r2SCAN+D3(BJ) predicts that Ca2 O1 Te1 (I-42d) has a volume of 23.9 Å³ per atom.